DFT results

Task: estimate the DFT-r2SCAN result for CuMgSi (#129).
Answer: L* (CIELAB colour) 61, CIELAB a* 30, color parameter b* -19 and C* (CIELAB color) 35